DFT results

The adsorbed product of the step O-H* + ZrCp(NMe2)3 → O-Zr(C5H5)(NMe2)2* + HNMe2 on hydroxylated (-111) surface of monoclinic HfO2 with 2.3 terminal and 2.3 bridging OH groups per nm² (0.76 nm⁻² coverage) was studied in r2SCAN on r2SCAN+rVV10 geometries (remark: the product may have lower forms), where its shift of the vacuum level by the adsorbate (relative to the adsorbate-free surface) equals -0.53 eV.